Task: estimate the AM05 result for a substitutional nitrogen impurity at the oxygen site (next to 2 Nb and 1 Ti) in TiNbO<sub>4</sub> (Imm2, orthorhombic) (6.25% N-doped) (remark: doubtful).
Answer: density of electronic states g(E) within roughly 0.4 eV on either side of the Fermi level 0.411 states/eV per atom